Crystal; Case; Theory; Remark; Work of separation (at the weakest cut) [J/m²]
fcc Cu(001)/N (7 atoms/nm²)/fcc Cu(001) interface; listed from the bottom up, close-packed rows parallel; PBEsol; "the same calculation in r2SCAN missed its lab check; an idealized interface"; 1.94